DFT results

La2MnGa6, (111)-oriented slab, thickness ≈ 10 Å, indices referred to the ordered cell, Cd substituted for the outermost Ga by PBEsol -> work function φ 3.91 eV
ordered IrIn1.25Ga0.75 in P-43m, substitutional Sn on the Ga site (Sn(Ga)), 1/6 substitution by r2SCAN -> N(E) within ~0.4 eV of EF 0.442 states/eV per atom